At the HSE06 hybrid DFT level, TlSnSbSe3 (space group P63) shows a theoretical smallest direct band-gap energy Eg,dir of 0.93 eV.
At the HSE06 hybrid DFT level, the sodium barium copper oxide NaBa2CuO3 (space group P4/mmm) shows a theoretical smallest direct band-gap energy Eg,dir of 3.63 eV.
At the HSE06 hybrid DFT level, r-BS (space group R-3m) shows a theoretical smallest direct band-gap energy Eg,dir of 4.27 eV.
According to HSE06 hybrid DFT, the ytterbium magnesium iodide Yb2MgI6 (space group P-31m) has a theoretical smallest direct band-gap energy Eg,dir of 2.95 eV.